{"compound": "orthorhombic MgVO3 (magnesium vanadium oxide)", "space_group": "Pnma, #62", "method": "r²SCAN", "density [g/cm³]": 4.34, "cohesive energy [eV/atom]": 5.72, "states at Fermi level [per eV per atom]": 0.191}
{"compound": "LiTaSe2", "space_group": "R3m", "method": "r²SCAN", "net magnetic moment [μB per atom]": 0.00}
{"compound": "tetragonal KZnSb2 (potassium zinc antimonide)", "space_group": "P4/nmm, #129", "method": "r²SCAN+rVV10", "density [g/cm³]": 4.96, "cohesive energy [eV/atom]": 2.38, "states at Fermi level [per eV per atom]": 0.218}
{"compound": "Ba2MnO4", "space_group": "I4/mmm", "method": "r²SCAN+rVV10", "net magnetic moment [μB per atom]": 0.00}